Calculated properties

Li₂LuSiN₃ (No. 12)
functional: DFT-r2SCAN
total magnetic moment per atom: 0.00 μB/atom

δ-Pd₂Al₃ (No. 164)
functional: r²SCAN+rVV10
total magnetic moment per atom: 0.00 μB/atom

Mg₆Zn₇InTe₇Se₇ (No. 1)
functional: HSEsol
total magnetic moment per atom: 0.00 μB/atom

MgPtTe (No. 216)
functional: DFT-r2SCAN
total magnetic moment per atom: 0.00 μB/atom

Sn₂Se₃ (No. 166)
functional: r²SCAN+rVV10
total magnetic moment per atom: 0.00 μB/atom

PaOF₃ (No. 167)
functional: r²SCAN+rVV10
total magnetic moment per atom: 0.00 μB/atom

NaLiCaI₄ (No. 91)
functional: DFT-r2SCAN
total magnetic moment per atom: 0.00 μB/atom

Mn₇Ni₈Al₅ (No. 123)
functional: DFT-r2SCAN
total magnetic moment per atom: 0.74 μB/atom

Ba2ZnNiO5 (Amm2)
functional: DFT-r2SCAN
total magnetic moment per atom: 0.00 μB/atom

Li₅AlTe₄ (No. 11)
functional: DFT-r2SCAN
total magnetic moment per atom: 0.00 μB/atom

Sr3PtTi2O9 (P-3c1)
functional: DFT-r2SCAN
total magnetic moment per atom: 0.00 μB/atom

BaIrO3 (Pnma)
functional: DFT-r2SCAN
total magnetic moment per atom: 0.08 μB/atom
expt.: BaIrO3 (9R, C2/m): saturation moment per atom 0.006 μB (single crystal, weak ferromagnetism, approximate, below Tc)

ordered TaGa₂.₅Al₀.₅ (No. 4)
functional: DFT-r2SCAN
total magnetic moment per atom: 0.00 μB/atom

Y4As2Se3 (C2/m)
functional: DFT-r2SCAN
total magnetic moment per atom: 0.00 μB/atom

WSiO₅ (No. 33)
functional: DFT-r2SCAN
total magnetic moment per atom: 0.00 μB/atom

NdPt4In (F-43m)
functional: DFT-r2SCAN
remark: 4f moments left out
total magnetic moment per atom: 0.00 μB/atom

LuTi₆C₃O₆ (No. 162)
functional: DFT-r2SCAN
total magnetic moment per atom: 0.00 μB/atom

fluorite-type PbO₂
functional: DFT-r2SCAN
total magnetic moment per atom: 0.00 μB/atom

PtAsP (No. 198)
functional: DFT-r2SCAN
total magnetic moment per atom: 0.00 μB/atom

B₁₅PN₁₆ (No. 186)
functional: HSE06+D3
total magnetic moment per atom: 0.00 μB/atom

ScMoGa₅Ge (No. 65)
functional: DFT-r2SCAN
total magnetic moment per atom: 0.00 μB/atom

3R-TaS2 (R3m)
functional: optB88-vdW
total magnetic moment per atom: 0.00 μB/atom

KSb (P3221)
functional: HSE06+D3
total magnetic moment per atom: 0.00 μB/atom

Hf₄MnOs₂Ir (No. 123)
functional: DFT-r2SCAN
total magnetic moment per atom: 0.00 μB/atom